crystal & symmetry & functional & compression modulus [GPa] \\
\hline
triclinic AsSe2 & P-1, #2 & r²SCAN+rVV10 & 14 \\
Li2NiGeO4 & Imma & r²SCAN+U & 151 \\